[DD-r2SCANH with spin-orbit coupling] SrAg2GeS4 (I-42m): Eg^dir − Eg (DD-r2SCANH) = 0.48 eV